- Hg4S3Te (R3m): Stillinger-Weber (force field) Hill shear modulus 19.11 GPa, polycrystalline Young's modulus (Hill) 51.78 GPa, elastic stiffness coefficient c11 84.63 GPa, elastic stiffness coefficient c12 46.56 GPa, elastic stiffness coefficient c13 45.07 GPa, elastic stiffness coefficient c33 94.20 GPa